DFT results

Al$_3$BN$_4$ (P-43m), under biaxial strain of +1% in the (110) plane; DFT (r2SCAN); low-frequency dielectric constant: 9.9
Sr3BPO3 (P63/mmc); DFT (r2SCAN); low-frequency dielectric constant: 11.9
Cd$_2$Mg$_2$SeS$_3$ (P1); DFT-PBEsol; low-frequency dielectric constant: 10.1
MgCu2SiS2Te2 (C2); DFT-PBEsol (remark: doubtful); low-frequency dielectric constant: 11.4
MgGa2SiP4 (I-42m); DFT-PBEsol; low-frequency dielectric constant: 12.3
Rb5LiSOTe (P4mm, tetragonal); DFT-PBEsol; low-frequency dielectric constant: 8.7
GaCd$_2$LiTe$_4$ (I-42m), at p = 3 GPa; DFT-PBEsol; low-frequency dielectric constant: 10.5
MgCa$_2$Se$_3$ (Cc); DFT (r2SCAN); low-frequency dielectric constant: 6.4